{"formula": "AlNaSSe", "sg": "Pna21, No. 33", "xc": "G0W0 with the Wannier-Mott model (from r2SCAN)", "remark": "estimated for the indirect exciton, with the direct one at 5.02 eV, and with the binding by the Wannier-Mott model", "calculated optical gap by G0W0 and the Bethe-Salpeter equation [eV]": 4.84}
{"formula": "PbSbTl2", "sg": "P4/nmm, No. 129", "xc": "DFT (r2SCAN)", "formation energy [eV per atom]": 0.01}
{"formula": "CdPb2Pd2Rh", "sg": "Cmmm, No. 65", "xc": "DFT (r2SCAN)", "formation energy [eV per atom]": -0.24}
{"formula": "Al2CoZr6", "sg": "P-62m, No. 189", "xc": "r2SCAN, from the optical spectrum", "plasma energy of the free electrons [eV]": 3.61}
{"formula": "NaI3Br3", "sg": "P1", "xc": "DD-RSH-CAM with spin-orbit coupling", "calculated excess of the least direct gap over the band gap by DD-RSH-CAM [eV]": 0.00}
{"formula": "AuCl", "sg": "I41/amd, No. 141", "xc": "hybrid DFT (HSE06)", "calculated band gap [eV]": 2.32}
{"formula": "CaS2Sr", "sg": "R-3m, No. 166", "xc": "hybrid DFT (HSE06)", "volume [Å³ per atom]": 25.3}
{"formula": "CaLu2Te4", "sg": "P2/m, No. 10", "xc": "hybrid DFT (HSE06)", "calculated least direct gap [eV]": 1.22}
{"formula": "CMg4N2O3", "sg": "R-3m, No. 166", "xc": "DFT (r2SCAN)", "electron effective mass [electron masses]": 1.55}
{"formula": "Cl3I", "sg": "P-1, No. 2", "xc": "hybrid DFT (HSE06)", "calculated least direct gap [eV]": 2.65}
{"formula": "Ag2IInS2", "sg": "Cmc21, No. 36", "xc": "r2SCAN+rVV10", "volume [Å³ per atom]": 27.0}
{"formula": "H2O", "sg": "I41md", "xc": "r2SCAN+rVV10", "depth of the polar well [meV per atom]": 111.1, "barrier to reversing the polarisation [meV per atom]": 111.1}